Simulation summary

Formula	Symmetry	Functional	Remark	Result	experimental value
AgInTeS	I2_12_12_1, #24	an optimally tuned hybrid with spin-orbit coupling	-	calculated E_gap 1.29 eV	-
lithium chloride (LiCl)	P6_3mc, #186	r²SCAN	-	mass per unit volume 1.72 g/cc; energy relative to competing phases -2016 meV atom⁻¹; cohesive energy (E_coh) 3.51 eV atom⁻¹	LiCl (Fm-3m): cohesive energy = 3.4 eV per atom; LiCl (rock-salt, Fm-3m): density = 2.07 g/cm³
AgHgTeCl	Pbam, #55	r2SCAN+rVV10	-	atomic volume 27.9 A^3/atom	-
CuSbS	Pnma	Boltzmann equation in r2SCAN	-	coherence fraction κC/(κP + κC) at 300 K from r2SCAN BTE calculations 1.94 %; r2SCAN BTE mode-averaged phonon linewidth normalized by frequency at 300 K 2.63 %	-
Ag2In2TeS3	C2, #5	strained cells' stresses (r2SCAN)	-	AMSET input longitudinal modulus 72 GPa	-
strontium bismuth oxide (Sr3Bi2O)	Cmcm, #63	r2SCAN+rVV10	-	mass per unit volume 6.32 g/cc; energy relative to competing phases 42 meV atom⁻¹; cohesive energy (E_coh) 3.96 eV atom⁻¹; DOS at EF 0.15 per eV per atom	-
gray As	-	r2SCAN+D4, with independent particles	-	film k at 193 nm 2.68; index of refraction of the film at 193 nm 0.91	-
Cd2TeS	R3m, #160	HSE06+D3	-	calculated smallest direct gap 0.92 eV; mass per unit volume 5.55 g/cc; energy relative to competing phases 52 meV atom⁻¹	-
CdGeO3	C2/c, #15	r²SCAN	-	net spin moment 0.00 μ_B/atom	-
Sc2CO	R-3m, #166	r2SCAN+rVV10	-	formation enthalpy -2.17 eV atom⁻¹	-
magnesium zinc oxide (Mg2ZnO3)	P-3m1, #164	strained cells' levels (r2SCAN, without spin-orbit coupling)	-	electron deformation potential 7.0 eV	-
Ho4Sb3Te	Pm-3m	r²SCAN	-	r2SCAN square-wire resistivity ρ (w = 8 nm, T = 300 K) 41.3 micro-ohm cm	-
silver zinc tin sulfide (Ag2ZnSnS4)	I-42m, #121	AMSET without the carriers' screening of phonons (r2SCAN's bands fitted to HSE06's, with spin-orbit coupling)	-	POP share of the total electron scattering rate at 900 K (pure crystal) 92 %; AMSET peak σS² along the most favourable axis divided by σS² along the least favourable axis at equal n-type doping and 900 K 1.3; (S²σ)_max along the best-performing axis (n-type, T = 900 K, AMSET) 6.1 μW/(cm K²); electrical conductivity σ calculated with AMSET for 10¹⁹ cm⁻³ electron doping at 900 K 85 S/cm; μe (n = 10¹⁹ cm⁻³, 900 K, AMSET) 53 cm²/Vs	-
CuPt-ordered InGaSb2	-	HSEsol	-	net spin moment 0.00 μ_B/atom	-
lead bismuth telluride (PbBi2Te4)	R-3m, #166	HSE06+D3	-	formation enthalpy -0.31 eV atom⁻¹	formation enthalpy = -150 kJ/mol
Tb2(CN2)3	C2/m, #12	the Bethe-Salpeter equation for an X-ray absorption spectrum (on r2SCAN's bands)	-	BSE-calculated cross-section σ at the first peak of the nitrogen K-edge NEXAFS spectrum 2.22 Mb	-
K2SbAs (101)	P2_1/c, #14	r2SCAN+rVV10	-	surface energy γ 0.28 J m⁻²	-
gallium aluminum nitride (GaAlN2)	Pmc2_1, #26	a calculation of effective masses (r2SCAN on HSE06's structure, without spin-orbit coupling)	-	magnitude of the exchange splitting of the conduction band edge 0.00 eV; energy of the next band above the CBM at the same k-point, relative to the CBM 2.22 eV; minimum energy spacing between the highest and second-highest valence bands near the band edge 0.00 eV; effective hole mass mh* along the direction of smallest mass 1.00 mₑ; highest hole effective mass in any crystal direction 2.63 mₑ; abs(Ev↑ − Ev↓) 0.00 eV	-
GdGaO3	Pnma	Boltzmann equation in the hybrid HSE06	without scattering by spins	κph anisotropy ratio (max/min, 300 K, HSE06-BTE) 1.19; HSE06 Boltzmann-transport lattice thermal conductivity κl along the poorest-conducting direction at 300 K 5.78 W m⁻¹ K⁻¹; average lattice thermal conductivity at 300 K (HSE06) 6.46 W m⁻¹ K⁻¹	-
titanium niobium oxide (Ti3NbO8)	P2/m, #10	r2SCAN+rVV10	-	atomic volume 10.7 A^3/atom	-
β-Ca3N2	-	r²SCAN	-	bulk modulus B0 77 GPa	-
Zr3SiC	Cmcm, #63	r²SCAN	-	300 K resistivity of 8-nm-wide square nanowires from r2SCAN, corrected for spin-orbit interaction where applicable 25.7 micro-ohm cm; τ_Drude (300 K, r2SCAN, SOC-corrected where applicable) 10.6 fs; electrical resistivity due to phonon scattering at 77 K in the Ziman approximation, using r2SCAN with any correction for spin-orbit interaction 3.57 micro-ohm cm; r2SCAN plasma energy including any spin-orbit correction 3.81 eV; temperature coefficient of the phonon-limited resistivity at 300 K (r2SCAN, with any spin-orbit correction) 0.398 % per K; ratio of the largest to the smallest principal resistivity 2.80	-
strontium iridium oxide (Sr5Ir6O18)	Im-3, #204	r2SCAN, with independent particles	-	film k at 248 nm 0.90; index of refraction of the film at 248 nm 2.24	-
Ni2In-type CaF2	-	r²SCAN	-	high-frequency dielectric constant 2.43	CaF2 (Fm-3m): electronic permittivity = 2.06
AuSeO3	P-1	HSE06+D3	-	calculated smallest direct gap 2.71 eV; mass per unit volume 6.92 g/cc; energy relative to competing phases 50 meV atom⁻¹	-
Al2CS	I-42d, #122	r2SCAN+rVV10	-	a-axis lattice thermal conductivity at 300 K (r2SCAN, phonon BTE) 63.49 W m⁻¹ K⁻¹; κ_lat,b (300 K, BTE, r2SCAN) 63.49 W m⁻¹ K⁻¹; r2SCAN BTE lattice thermal conductivity along c at 300 K 70.84 W m⁻¹ K⁻¹; κ-weighted median phonon MFP (r2SCAN, BTE, 300 K) 133.3 nm; isotopically pure average lattice thermal conductivity at 300 K (r2SCAN, BTE) 67.13 W m⁻¹ K⁻¹; relative weight of four-phonon processes in the scattering of heat-conducting phonons at 300 K (r2SCAN Boltzmann transport) 5.2 %	-
CrGeO4	C2/m, #12	r2SCAN+U	-	G 130 GPa; Young's modulus 329 GPa	-
sodium manganese fluoride (NaMnF4)	P2_1/c, #14	HSE	-	formation enthalpy -2.85 eV atom⁻¹	-
MgGe2O5	Cmcm, #63	r²SCAN	-	mass per unit volume 4.90 g/cc; energy relative to competing phases 91 meV atom⁻¹; cohesive energy (E_coh) 5.02 eV atom⁻¹	-
magnesium zinc nitride (Mg2ZnN2)	I4/mmm, #139	r2SCAN with the gap of HSE06, with independent particles	-	maximum refractive index over all polarization directions at a wavelength of 1550 nm 2.14	-
MgMoO4·H2O	P-1, #2	HSE	-	calculated E_gap 5.70 eV	-
Ca2PtIn8	P4/mmm	r²SCAN	-	net spin moment 0.00 μ_B/atom	-